- InBNAs [R3m]: r2SCAN+D3(BJ) electronic density of states near the Fermi level (within about 0.2 eV) 0.027 states/eV per atom
- AlNi$_{2}$ [Cmc2$_{1}$]: optB86b-vdW electronic density of states near the Fermi level (within about 0.2 eV) 0.743 states/eV per atom
- Sn$_{2}$AgAu$_{2}$ [P3m1], at the lattice parameters of Pd$_{2}$AgSn$_{2}$: SCAN+rVV10 electronic density of states near the Fermi level (within about 0.2 eV) 0.351 states/eV per atom
- Mo$_{2}$N [P6$_{3}$/mmc]: TM electronic density of states near the Fermi level (within about 0.2 eV) 0.797 states/eV per atom